PBEsol gives In₂Ga₂B₄AsP₇ (P1, no. 1) (P1 ordered phase, 17% dissimilar pairs) (remark: doubtful: a label or description may not fit the structure that was computed) a total energy minus that of the P1 configuration in which 32% of pairs are unlike of 4.485 meV per atom.